Computed values

- InTeCl (indium telluride chloride) (space group Pm, No. 6): HSE06 computed least direct gap 2.38 eV
- BSCl (space group P2₁/c, No. 14): HSE06 computed least direct gap 5.05 eV